We ran LDA on Cd2SnGeP4 [I-4] and found that its volume per atom is 22.9 A^3/atom.